4H-silicon carbide (#186), F on the C site (F_C), 4H polytype, charge 0, spin 1/2, on the quasi-cubic site of C, about Cs symmetry, nucleus: C with 4 Si at 1.87 to 1.89 Å, 4.4 Å from the atom with the most spin, mean of 2 alike / PBEsol on HSE06 geometries / carbon-13 contact hyperfine coupling 33.0 MHz / ¹³C anisotropic hyperfine parameter b (A∥ = a + 2b) 1.67 MHz / Voronoi atomic spin population ρ 0.019 electrons